Mo4BSi (101) in P4/mcc, 7.4 Å thick film by optPBE-vdW -> density of states within about 0.2 eV of the Fermi energy 0.673 states/eV per atom
WPt3 in P63/mmc, (10-10) surface, 9.5 Å film by DFT-r2SCAN -> density of states within about 0.2 eV of the Fermi energy 0.655 states/eV per atom
Ag2Cu7 (110) in I4/mmm, 3.9 Å thick film by r2SCAN+SOC (remark: doubtful) -> density of states within about 0.2 eV of the Fermi energy 0.302 states/eV per atom
UB2C (001) in Pmma, 4.1 Å thick film by rVV10+SOC -> density of states within about 0.2 eV of the Fermi energy 1.652 states/eV per atom